## BiMgS2Br(100) surface (C2/m), slab thickness = 18.9 Å
hybrid DFT (HSE06) results
calculated smallest direct gap: 2.096 eV

## KGeTe3 (P-1)
N12 results
calculated smallest direct gap: 0.910 eV